First-principles data

* reaction Sc(MeCp)3* + H* → Sc(MeCp)2* + MeCpH* on Al/Sc-terminated Al3Sc(111), MeCpH: 1-methylcyclopentadiene: optB88-vdW//rev-vdW-DF2 (remark: this method puts whole depositions too far uphill) Δ$_{r}$E for separately adsorbed species 0.16 eV
* HfZrO$_{4}$ in Pc, Pt-for-Hf substitution, alloy with ordered site occupancies, energetically preferred defect structure taken separately for each charge: DD-r²SCAN (remark: not checked against measurements) relaxation volume of the defect with charge +1, electron chemical potential at the VBM 2.5 Å3, charge-state +1 relaxation volume, Fermi level pinned to the conduction band edge 4.7 Å3
* pristine am-InGaZnO$_{4}$ surface, surface Zn atom (bonded to 3 O, and to S of the adsorbate; 1.5 Å below the adsorbate-free surface's top heavy atom; one of 2 alike) beside reacted H2S (split into SH (on Zn) and H (on O)), coverage 0.86 × 10¹⁴ cm⁻²: HSE06 ΔSCF on r²SCAN+rVV10 geometries (remark: its lab check passed, but had no case like this; one small patch, and a learned potential made the glass; other products may be lower) Zn 2p3/2 relative binding energy (substrate line set to zero) 0.24 eV
* neutral Ni atom interacting with a neutral Ta atom in vacuum, lowest electronic state found, interaction energy divided by the bare nuclear Coulomb repulsion: scalar-relativistic r²SCAN (remark: not checked against measurements) screening function at an interatomic distance of 0.8 Å 0.0106, screening function at an interatomic distance of 0.9 Å 0.00685
* SiO2 on relaxed Si0.25Ge0.75(001), Si atom (bonded to 4 O at 1.61 to 1.63 Å; 5.6 Å into the amorphous SiO2 from the interface) in a stack: HSE06 (remark: one small model of the interface; the alloy is an ordered stand-in) ground-state intrinsic atomic orbital (IAO) charge on the silicon atom 1.86 e
* *CH$_{2}$CCCHCHC + *O → *CHCCCHCHC + *OH on Rh(211): RPBE//rev-vdW-DF2 E$_{act}$ vs. separately adsorbed reactants 1.38 eV
* dipolar dissociation (DD) channel e⁻ + CH$_{3}$CF$_{2}$ → F⁻ + [CH$_{3}$CF]⁺ + e⁻ (gas phase), parent molecule: 1,1-difluoroethyl radical: B2GP-PLYP-D3(BJ)//ωB97X-D3(BJ) (remark: not checked against measurements) thermodynamic threshold (T = 0 K) 10.17 eV
* amorphous SiBCN containing 8 atomic percent hydrogen (modeled as Si$_{28}$B$_{24}$N$_{54}$C$_{8}$H$_{10}$), reaction B-N + H2 → B-H + H-N of one molecule with one B-N bond, at one 1.4 Å bond picked as typical, with the attacked B bonded to 2 N and 1 C, and the leaving N to 1 H, 1 B and 1 Si at angles of 120° and 123° to the bond, at the transition state: r²SCAN+rVV10 (remark: the glass is a bond-switching model; the attacked bond doesn't fully break) magnitude of the imaginary frequency with all other glass atoms fixed 1470 cm-1, distance between the attacked B and the leaving N 1.52 angstrom, B(attacked)–H(attacking, from the molecule) distance 1.57 angstrom, distance of the transferred hydrogen from the incoming molecule's attacking hydrogen 1.09 angstrom, distance between the leaving N and the transferred H 1.28 angstrom
* bare (0001) face of ruthenium, reaction RuCpEt(CO)2 → Ru(C5H5)Et(CO)* + CO* (RuCpEt(CO)2 = dicarbonyl(cyclopentadienyl)(ethyl)ruthenium) at a full inhibitor layer of acetylacetone (enol) (bound by Hacac → C5H7O2* + ½ H2; 2.5 per nm²), less one molecule per cell,, A = 1.57 nm² per cell: r²SCAN+rVV10 Bader charge of the reacting C atom at the transition state 0.36 e
* cubic diamond (C), substitutional Be impurity, ground-state structure at each charge state q: DD-r²SCAN relaxation volume of the defect with charge -2, electron chemical potential at the VBM 4.1 Å3, charge-state -2 relaxation volume, Fermi level pinned to the conduction band edge 2.3 Å3, dE_f/dε_∥ ((001) biaxial strain, tension positive, charge state -2, E$_{F}$ = E$_{VBM}$) -212 meV/%, dE_f/dε (uniaxial stress ∥ [110], tensile ε > 0, q = -2, E$_{F}$ = E$_{VBM}$) -105 meV/%
* reaction Zn(Me-amd)(C2H5)* → Zn(C2H5)* + Me-amd* on Ir(111), Me-amd: N,N'-dimethylacetamidinate: optB88-vdW//rev-vdW-DF2 (remark: the same calculation in rev-vdW-DF2 missed its lab check; no saddle was found on the path) ΔE$_{max}$ of the proposed path vs. adsorbed reactant 0.08 eV, E$_{a}$,app along the proposed path (gas-phase reactant as reference) -2.96 eV
* adsorbate-free W (110) facet, Cl atom (bonded to 3 W of the surface; one of 2 alike) of reacted MoOCl4 (split into Cl2Mo (on W), O (on W) and 2 × Cl (on W)), coverage 0.88 × 10¹⁴ cm⁻²: RPBE ΔSCF on r²SCAN+rVV10 geometries (remark: not checked against measurements; other products may be lower) ΔE$_{B}$(Cl 2p3/2) relative to Mo-bonded Cl in MoOCl$_{4}$ gas with the surface's pre-adsorption work function added -1.50 eV
* gas-phase reaction MoO2F2 → MoOF2 + O: a collision-limit estimate on r²SCAN-D4//PBE0-D3(BJ) (remark: not checked against measurements) log10 of an upper bound on the high-pressure rate constant in s⁻¹ at 200 °C -53.6, log10 of an upper bound on the high-pressure rate constant in s⁻¹ at 300 °C -41.0, log10 of an upper bound on the high-pressure rate constant in s⁻¹ at 400 °C -32.2
* Ti-terminated rock-salt TiN(111) / bcc Mo(110) junction, bottom layer first, 9 lower to 10 upper surface cells, strain at most 0.7%, close-packed rows parallel: r²SCAN (remark: an idealized interface) sum of net atomic Bader charges in the bottom TiN per unit area 6.1 e/nm², upper molybdenum net Bader charge per unit area -6.1 e/nm²
* surface reaction HCO* → CO* + H* on the Si-terminated PtSi(011) surface (axes b < a < c): optB88-vdW//rev-vdW-DF2 (remark: the same calculation in rev-vdW-DF2 missed its lab check) intrinsic activation energy of the surface step, from the adsorbed reactant 0.72 eV
* wurtzite GaN doped with 8.33% Nd on the cation sites, cell and ions relaxed to zero stress, single Ga$_{44}$Nd$_{4}$N$_{48}$ SQS cell: HSE06 (remark: not checked against measurements) a-axis lattice parameter 3.251 angstrom, lattice constant c 5.238 angstrom
* amorphous 4:1:1 indium-gallium-zinc oxide, In atom (with a share of the trapped electrons; neighbours O at 2.09, 2.18, 2.23 and 2.49 Å; nearest metal Zn at 3.06 Å; 1.69 Å from the defect) at an O vacancy (charge 0; the missing O was bonded to 3 In and 1 Zn; nearest metals In at 1.7 Å, In at 2.1 Å, Zn at 2.3 Å, In at 2.4 Å and Zn at 3.3 Å): r²SCAN (remark: not checked against measurements; a learned potential made the glass; it may ionize in a larger cell; with the core hole its sign may differ) initial-state In 1s core-level binding energy shift relative to the In average in the defect-free film 0.22 eV, initial-state indium 1s core-electron binding energy minus that of the same atom without the defect 0.30 eV
* SbBr$_{2}$ + H⁺ + 2e⁻ channel in the electron ionization of gas-phase SbHBr$_{2}$: PBE0-D3(BJ)//ωB97X-D3(BJ) (remark: not checked against measurements) thermodynamic threshold (T = 0 K) 16.10 eV
* W(CO)$_{6}$ on bare NiSi(010), Miller indices referred to the Pnma cell with b as the short axis, molecular adsorption, coverage 0.89 nm⁻²: r²SCAN+rVV10 (remark: the thin slab distorts; the surface is metastable, as it has a lower form; a bond of the surface opens) net Bader charge of the adsorbate -2.28 e, change in surface work function due to the adsorbate 0.32 eV
* hydroxylated m-ZrO$_{2}$($\bar{1}$11) slab with 4.5 bridge-bonded OH per nm² of surface, C atom (in C4H12NSi; bonded to 2 H, N and C; one of 2 alike) of the adsorbed product of the step O-H* + SiH2(NEt2)2 → O-SiH2(NEt2)* + HNEt2, coverage 0.75 × 10¹⁴ cm⁻²: HSE06 ΔSCF on r²SCAN+rVV10 geometries (remark: not checked against measurements; the product may have lower forms) core-level C 1s binding-energy shift (relative to C bonded to 2 H, N and C in gaseous SiH2(NEt2)2) -0.48 eV
* transformation of Si(OH)(CH$_{3}$)(SiH$_{3}$)$_{2}$ plus H$_{2}$O$_{2}$ into Si(OH)(CH$_{3}$)(SiH$_{3}$)(OSiH$_{3}$) plus H$_{2}$O under aqueous conditions, 1 M undissociated species in pure water, implicit solvent only: LC-ωPBE-D3(BJ)/SMD//B3LYP-D4 (remark: checked against only a few measurements) reaction Gibbs energy Δ$_{r}$G at 25 °C -523.4 kJ/mol
* ZrO$_{2}$ (polar orthorhombic Pca2₁) doped with Lu on 6.25% of the cation sublattice and charge-balanced by vacancies on 1.56% of O sites, (001) growth plane, 0% biaxial strain, disorder represented by a single quasi-random Zr$_{30}$Lu$_{2}$O$_{63}$ supercell: r²SCAN (remark: not checked against measurements) a-axis lattice parameter 5.289 angstrom, cell length b 5.082 angstrom, lattice constant c 5.120 angstrom
* amorphous In-Zn oxide (In:Zn = 2:1), In atom (bonded to 5 O; 3.69 Å from the defect) at interstitial H (charge -1; as H on metal; nearest metals Zn at 1.6 Å, In at 2.1 Å, In at 3.1 Å, In at 3.6 Å and Zn at 3.6 Å): r²SCAN (remark: such values missed their lab check, which had only other elements; a learned potential made the glass; usually not the lowest form at this charge) C_Q(¹¹⁵In) -181 MHz, asymmetry parameter of the nuclear quadrupole interaction 0.78
* La-doped HfO$_{2}$/SiO$_{2}$/Si(001), Si atom (bonded to 4 O at 1.61 to 1.63 Å; 2.2 Å into the amorphous SiO2 from the SiO2/HfO2 interface nearest the channel's upper face) in a stack: r²SCAN ΔSCF on HSE06 geometries (remark: atoms' shifts narrowly missed their lab check; one small model of the interface; the frozen core made Si's shifts 12% too large in test molecules; includes this model's interface dipole) core-level shift (CLS) of Si 2p from its mean binding energy at interior sites of the silicon layer 3.58 eV